First-principles data

| formula | system | method | remark | ΔEB(Zr 3d5/2) relative to the substrate line [eV] |
|---|---|---|---|---|
| (-111)-oriented monoclinic ZrO2 after surface hydroxylation (4.5 × 10¹⁴ OH/cm² in bridging sites) | surface Zr atom (bonded to 6 O, and to O of the adsorbate; 1.3 Å below the adsorbate-free surface's top heavy atom) beside intact adsorbed MeSO3H, adsorbate coverage of 0.75 per nm² | PBEsol ΔSCF on r2SCAN+rVV10 geometries | its lab check passed, but had no case like this; at best metastable, as a reacted form is lower; a bond of the surface opens; less sure for a transition metal in a compound | 0.36 |